Simulation summary

Pb2Sn2HgSe5 in Cm, no. 8; hybrid DFT (HSE06); calculated minimum direct energy gap: 0.881 eV; harmonic average of the effective mass of holes over crystal directions: 0.217 m₀
GeSe2 in I-42d, -1.5% biaxial strain in the (110) plane; rVV10 (remark: doubtful: it relaxed to a cell whose proportions differ from the given one's by over 8%); calculated E_g: 0.97 eV; vs lab value: unstrained GeSe2 (amorphous): optical gap = 2.2 eV (optical absorption)
CaGe2Si2 in P63/mmc; hybrid DFT (HSE06); calculated E_g: 0.00 eV
Zn6S3Se2Te in P3m1, no. 156, -0.75% equibiaxial strain in (0001); DFT-LDA; elastic strain energy: 1.098 meV atom⁻¹; average in-plane normal stress (+ tensile, − compressive): -1.123 GPa
Nb4AsP3 in Pmm2, -4.5% biaxial strain in the (001) plane; DFT (r2SCAN); softest optical mode frequency at q = 0 (negative if unstable): 77.87 cm^-1
NbFe2Ga in Fm-3m, on the lattice of VFe2Ga; DFT-LDA; net spin moment: 0.00 μB per atom
Tl2SCl6 in Immm; DFT (PBEsol); transverse acoustic velocity v_T in polycrystalline form: 1.422 km/s; Θ_D (elastic): 161.9 K
Nb2WZn in P4/mmm, no. 123; r2SCAN+SOC; average DOS within approximately ±0.4 eV of the Fermi level: 0.510 states/eV per atom
Pd2PtSn4 in C2/m, no. 12; AM05; average DOS within approximately ±0.4 eV of the Fermi level: 0.362 states/eV per atom
Au2AlBSe4 in I-4, no. 82; DFT (r2SCAN); atomic volume: 21.5 A^3/atom
ScAgGa in P-6m2, no. 187, under uniaxial strain of -0.75% in the [1-100] direction; HISS; atomic volume: 18.5 A^3/atom
PbGe7 in P-4m2, no. 115; MACE-MPA-0 (machine-learned potential); single-crystal elastic constant C44: 31.90 GPa; polycrystalline Poisson's ratio ν (Hill average): 0.296; longitudinal sound velocity v_l (polycrystalline): 4.012 km/s; transverse acoustic velocity v_T in polycrystalline form: 2.158 km/s; Θ_D (elastic): 244.1 K
CaZr2Ir2 in I4/mmm, -3% biaxial strain in the (001) plane; mBEEF; average DOS within approximately ±0.2 eV of the Fermi level: 0.623 states/eV per atom; elastic strain energy: 21.08 meV atom⁻¹; average in-plane normal stress (+ tensile, − compressive): -5.481 GPa
ScAgCr2O8 in I-4m2, at 7.5 GPa; hybrid DFT (HSE06); calculated minimum direct energy gap: 1.687 eV
Ti4C2SiSn in P-6m2, no. 187; DFT (r2SCAN); average DOS within approximately ±0.2 eV of the Fermi level: 0.395 states/eV per atom
LuNbO4 in P4/nbm, no. 125; DFT (PBEsol); static dielectric constant: 24.4; vs lab value: LuNbO4 (C2/c): static permittivity = 17.4 (ceramic, microwave frequency (GHz))